First-principles data

Task: estimate the r2SCAN meta-GGA result for monoclinic Y3Ni19B10 (110) (space group #12) (spin-restricted).
Answer: specific surface energy 2.12 J/m^2

Task: estimate the r2SCAN+rVV10 result for monoclinic ordered LiIn0.5Al0.5Te2 (110) (space group #5).
Answer: specific surface energy 0.47 J/m^2

Task: estimate the r2SCAN meta-GGA result for tetragonal Mn2Pd6Cu (201) (space group #136).
Answer: specific surface energy 1.67 J/m^2

Task: estimate the r2SCAN meta-GGA result for monoclinic TiSi2O6 (001) (space group #5).
Answer: specific surface energy 0.62 J/m^2

Task: estimate the r2SCAN meta-GGA result for cubic ZrFe4Al (110) (space group #216).
Answer: specific surface energy 2.18 J/m^2

Q: What does r2SCAN meta-GGA give for hexagonal La5Pb3C (11-21) (space group #193)?
A: The specific surface energy is 0.79 J/m^2.

Q: What does r2SCAN meta-GGA give for hexagonal Y3SnN2 (10-10) (space group #194)?
A: The specific surface energy is 1.11 J/m^2.

Task: estimate the r2SCAN meta-GGA result for hexagonal TiNbGa (11-20) (space group #194).
Answer: specific surface energy 2.22 J/m^2

Q: What does r2SCAN meta-GGA give for tetragonal Ce2O2Te (001) (space group #139)?
A: The specific surface energy is 0.68 J/m^2.

Q: What does r2SCAN+rVV10 give for monoclinic Mn2TaSe6 (20-1) (space group #12)?
A: The specific surface energy is 0.18 J/m^2.

Task: estimate the r2SCAN+rVV10 result for orthorhombic La2S3 (101) (space group #62).
Answer: specific surface energy 0.84 J/m^2

Q: What does r2SCAN meta-GGA give for hexagonal Ti7Al3C9 (0001) (space group #194)?
A: The specific surface energy is 1.53 J/m^2.

Task: estimate the r2SCAN+rVV10 result for the (001) surface of CoGa3(NO2)4(NO3)16 (space group C2) (no spin) (remark: may be polar).
Answer: specific surface energy 0.35 J/m^2

Task: estimate the r2SCAN+rVV10 result for the (010) surface of SrGeSe2 (space group P21/c).
Answer: specific surface energy 0.38 J/m^2

Task: estimate the r2SCAN+rVV10 result for sigma-phase Nb2Ir (101).
Answer: specific surface energy 3.06 J/m^2

Q: What does r2SCAN meta-GGA give for trigonal Ti3MoGa2 (10-12) (space group #164)?
A: The specific surface energy is 2.42 J/m^2.

Q: What does r2SCAN meta-GGA give for the (010) surface of Hf2ZnN (space group Cmcm)?
A: The specific surface energy is 1.66 J/m^2.

Task: estimate the DFT (PBEsol) result for cubic TaZn3 (211) (space group #221).
Answer: specific surface energy 2.33 J/m^2

Q: What does r2SCAN meta-GGA give for the (100) surface of RbPt4Ga4 (space group I4/m) (remark: perhaps lowered by a distortion)?
A: The specific surface energy is 0.56 J/m^2.

Task: estimate the r2SCAN meta-GGA result for the (010) surface of RhBe16Sn15As32 (space group P2).
Answer: specific surface energy 0.98 J/m^2

Task: estimate the r2SCAN meta-GGA result for orthorhombic UTi3Tc4 (111) (space group #47).
Answer: specific surface energy 2.34 J/m^2

Task: estimate the r2SCAN meta-GGA result for monoclinic Ta2NbC2 (11-1) (space group #15).
Answer: specific surface energy 2.60 J/m^2

Q: What does r2SCAN+rVV10 give for rhombohedral Fe3CoGa (0001) (space group #166)?
A: The specific surface energy is 2.52 J/m^2.

Task: estimate the r2SCAN+rVV10 result for monoclinic Ta5W (100) (space group #12).
Answer: specific surface energy 3.05 J/m^2

Task: estimate the r2SCAN meta-GGA result for monoclinic ordered Hg0.0625Zn1.9375OSe (11-1) (space group #5).
Answer: specific surface energy 0.56 J/m^2

Q: What does r2SCAN+rVV10 give for the (21-31) surface of rhombohedral (CS2)(S12) (space group #166)?
A: The specific surface energy is 0.16 J/m^2.

Q: What does r2SCAN meta-GGA give for the (12-32) surface of Fe8Al (space group R-3)?
A: The specific surface energy is 2.44 J/m^2.

Q: What does r2SCAN meta-GGA give for the (001) surface of CuAu-ordered AgInSe2 (space group P-4m2)?
A: The specific surface energy is 0.21 J/m^2.

Q: What does r2SCAN meta-GGA give for trigonal SrMg2N2 (20-21) (space group #164)?
A: The specific surface energy is 1.05 J/m^2.

Q: What does r2SCAN meta-GGA give for hexagonal ScHf3Zr2 (20-21) (space group #189)?
A: The specific surface energy is 1.99 J/m^2.

Q: What does r2SCAN meta-GGA give for the (130) surface of Ti4O5 (space group I4/m)?
A: The specific surface energy is 1.11 J/m^2.

Q: What does r2SCAN meta-GGA give for tetragonal PtBe8Ge7As16 (102) (space group #82)?
A: The specific surface energy is 0.98 J/m^2.